Computed values

Si: silicon with 3 B added and 4 Si removed, in charge state −2, structure c2391c
functional: PBEsol
energy difference ΔE with respect to the starting configuration: -0.53 eV

HfO2: polar orthorhombic HfO2 with 1 F, 1 Si and 1 H added, and 1 Hf removed, in charge state +2, structure f274c6
functional: PBEsol
energy difference ΔE with respect to the starting configuration: -0.50 eV